Computed values

At the HSE06 level, ZrIn2F6 (C2/m, no. 12) (-1% uniaxial strain along [100]) shows a theoretical smallest direct gap of 3.876 eV.